First-principles data

Q: What does ωB97X-D3(BJ) give for gaseous IrCp(OH2) (name: aqua(cyclopentadienyl)iridium) (remark: a ground state's spin is unsure)?
A: The shortest Ir–C bond length (central atom to ligand) is 2.143 Å, the center-to-ligand d_max(Ir–C) is 2.320 Å, the distance between the iridium and oxygen atoms is 2.191 Å and the θ(Cp-Ir-O) is 146 °.

Q: What does RPBE give for Cu ad-cluster of 5 atoms on Cu(100) (lowest form found, unreacted with the surface) (remark: the same calculation in r2SCAN+rVV10 missed its lab check; a larger cell may hold a lower, longer shape)?
A: The −E_form per atom of the adsorbed cluster, relative to isolated adatoms (positive = stable) is 0.27 eV, the E_(N−1) + E1 − EN (adsorbed clusters and isolated adatom) is 0.30 eV, the formation energy per atom with respect to bulk metal is 0.28 eV, the per-atom atomisation energy of the adsorbed cluster into gas-phase atoms, leaving the clean slab is 2.76 eV and the energy required to break up into separate 3- and 2-atom clusters on the surface is 0.41 eV.

Q: What does optB88-vdW//r²SCAN+rVV10 give for the reaction [C6H5N]H* + MoO2Cl2 → [C6H5N]MoO2Cl* + HCl at a full inhibitor layer of aniline (bound by aniline + OH* → C6H6N* + H2O; 3.4 per nm²) on a-SiO2 with an OH site density of 4.1 sites/nm² (1.45 nm² cell) (remark: not checked against measurements; one patch of a glass that a learned potential made; the slab has a lower form)?
A: The saddle-point energy relative to the isolated reactants is 0.99 eV, the activation energy Ea referenced to the adsorbed state is 1.69 eV, the reaction energy with the products still adsorbed, referenced to the separated reactants is 0.60 eV and the reaction energy including product desorption, relative to the separated reactants is 0.55 eV.

Task: estimate the ωB97M-V//PBE0-D3(BJ) result for the gas-phase reaction Se(OiPr)2 → Se(OH)(OiPr) + propene (remark: not checked against measurements).
Answer: ΔH(298 K) of reaction 73.1 kJ/mol, Gibbs free energy change of the reaction at 298 K and 1 bar 16 kJ/mol, Gibbs free energy change of the reaction at 500 K and 1 bar -24 kJ/mol and Gibbs free energy change of the reaction at 700 K and 1 bar -64 kJ/mol

Task: estimate the rev-vdW-DF2 result for an ordered monolayer of the phosphonic acid C6H7O3P (R-PO(OH)2 → RPO3H* + ½ H2, R = phenyl) on clean Mo(110) (3.58 molecules per nm², 1 per cell) (remark: not checked against measurements).
Answer: energy of reaction per attached molecule starting from the unfunctionalised substrate and the gas (negative if downhill) -3.02 eV, grafting energy per unit area from the vapour onto the ungrafted surface (negative = favourable) -10.8 eV/nm² and φ (uncoated substrate) 4.83 eV

Q: What does r²SCAN give for an O atom (bonded to 2 Ga and 1 Zn; 3.96 Å from the defect) at interstitial H (charge -1; as H on metal; nearest metals In at 1.8 Å, Ga at 2.1 Å, Ga at 2.6 Å, Ga at 2.8 Å and Ga at 2.8 Å) in a-InGaZnO4 model prepared by cooling at 3 K/ps (remark: not checked against measurements; a learned potential made the glass; usually not the lowest form at this charge; includes a lasting rearrangement of the glass; without the cell's charged background, about 0.2 eV higher per unit of positive charge; with the core hole its sign may differ)?
A: The initial-state chemical shift of the O 1s binding energy from its mean in the defect-free film is 0.04 eV and the change in the atom's initial-state O 1s binding energy on introducing the defect is -0.13 eV.

Q: What does r²SCAN give for an O atom (bonded to 1 In and 2 Ga; 3.71 Å from the defect) at an O vacancy holding one H (charge +1; as H on metal; the missing O was bonded to 1 In and 3 Ga; nearest metals Ga at 1.8 Å, In at 2.0 Å, Ga at 2.5 Å, Ga at 2.7 Å and Ga at 3.0 Å) in amorphous In-Ga oxide (In:Ga = 1:1) (remark: not checked against measurements; a learned potential made the glass; without the cell's charged background, about 0.2 eV higher per unit of positive charge; with the core hole its sign may differ)?
A: The initial-state chemical shift of the O 1s binding energy from its mean in the defect-free film is -0.06 eV and the change in the atom's initial-state O 1s binding energy on introducing the defect is -0.01 eV.

Task: estimate the RPBE on rescaled rev-vdW-DF2 geometries result for interstitial Cl in the subsurface of Al-terminated θ-CuAl2(001) (1.4 Cl atoms/nm², most stable site 2.15 to 4.3 Å deep) (remark: the same calculation in rev-vdW-DF2 missed its lab check on pure metals; metastable, as a structure with a displaced host atom lies lower).
Answer: energy of absorption per Cl atom from HCl gas, releasing ½ H2 gas (negative for exothermic uptake) 2.73 eV and E − E(Cl on surface) 4.02 eV

Task: estimate the RPBE ΔSCF on r²SCAN+rVV10 geometries result for a P atom (bonded to 3 H, and to Ir of the surface) of intact adsorbed PH3 on Ir(111) surface with a 1/4 ML (2×2) oxygen overlayer in fcc hollow sites (coverage 0.98 per nm²) (remark: its lab check passed, but had no case like this; at best metastable, as a reacted form is lower).
Answer: P 2p3/2 binding energy (referenced to the Fermi level, calibrated to one measured line) 130.70 eV

Q: What does r²SCAN+rVV10 give for cubic rocksalt (B1) Al0.75Sc0.25N doped with silicon on 6.25% of the cation sites, charge-balanced by vacancies on 2.08% of the cation sites (stress-free, one quasi-random Al32Sc12Si3N48 cell)?
A: The ECN(Al) is 5.8, the average bond distance of Al to its bonded neighbors is 2.049 Å, the ECN(Sc) is 5.9, the average bond distance of Sc to its bonded neighbors is 2.151 Å, the ECN(Si) is 5.5 and the average bond distance of Si to its bonded neighbors is 1.934 Å.

Q: What does ωB97X-D3(BJ) give for gaseous GeHF⁻ (doublet, anion of: fluorogermylene)?
A: The distance between the germanium and hydrogen atoms is 1.628 Å, the distance between the germanium and fluorine atoms is 1.856 Å and the θ(F–Ge–H) is 94 °.

Task: estimate the LAK with a full core hole on r²SCAN geometries result for an O atom (neighbours Ga at 1.85 Å (which has 5 O), Zn at 1.97 Å (4 O), Zn at 2.02 Å (4 O), In at 2.25 Å (4 O); 2.87 Å from the defect) at an O vacancy (charge 0; the missing O was bonded to 2 In and 1 Ga; nearest metals In at 1.5 Å, In at 1.6 Å, Ga at 2.9 Å, Ga at 3.1 Å and In at 3.4 Å) in amorphous InGaZnO_x (In/Ga/Zn molar ratio 3/1/2) (remark: such values missed their lab check; a learned potential made the glass; it may ionize in a larger cell; includes a lasting rearrangement of the glass).
Answer: change in oxygen K-edge X-ray absorption onset energy from that of the same atom without the defect -0.73 eV and E_centroid(with defect) − E_centroid(without defect) for the same atom's O K-edge absorption -0.03 eV

Task: estimate the ωB97M-V//ωB97X-D3(BJ) result for gaseous AlF3(C2H4) (name: (ethylene)trifluoroaluminium).
Answer: E_cation(relaxed, weakly bound fragments) − E_cation(neutral geometry) -1.80 eV

Q: What does r²SCAN+rVV10 give for an adatom of S on free-standing monolayer 2H-WS2 (remark: such values missed their lab check)?
A: The acceptor level (0/-) above Ev is 2.42 eV, the acceptor level (0/-) below Ec is -0.45 eV and the ε(0/-1) vs. vacuum is -3.53 eV.

Task: estimate the harmonic transition-state theory on r²SCAN+rVV10//rev-vdW-DF2 result for the reaction CHCHCCHCHO* → CCHCCHCHO* + H* on Ru(0001) (remark: the same calculation in rev-vdW-DF2 missed its lab check on barriers).
Answer: log10 of the rate constant of the forward reaction in s⁻¹ at 200 °C 10.2, log10 of the rate constant of the forward reaction in s⁻¹ at 300 °C 10.8, log10 of the rate constant of the forward reaction in s⁻¹ at 400 °C 11.2 and log10 of the reverse rate constant in s⁻¹ at 300 °C, per site at unit coverages 7.6

Q: What does scalar-relativistic LDA give for the Kr–Zr pair (neutral atoms, isolated) (lowest electronic state found, spin-unrestricted) (remark: unlike r2SCAN's)?
A: The N↑ − N↓ at 1.3 Å separation is 2, the N↑ − N↓ at 1.4 Å separation is 2, the N↑ − N↓ at 1.5 Å separation is 2, the N↑ − N↓ at 1.6 Å separation is 2, the N↑ − N↓ at 2.2 Å separation is 2 and the N↑ − N↓ at 2.4 Å separation is 2.